Calculated properties

Bi2 S3 Sb2 Te3, 2D form by DFT-HSE06 -> ionization energy 5.39 eV
Bi1 Cl1 F2 [Cmcm, No. 63], (001) facet, 3.6 Å thin film by DFT-PBEsol -> ionization energy 7.96 eV
Lu1 O3 Y1 [R3c, No. 161], (11-20) facet, 11.4 Å thin film by WC -> ionization energy 5.42 eV
Pt2 S2 Se4 Sn1 [C2/m, No. 12], 2D form, number of layers: 2 by DFT-r2SCAN -> ionization energy 5.95 eV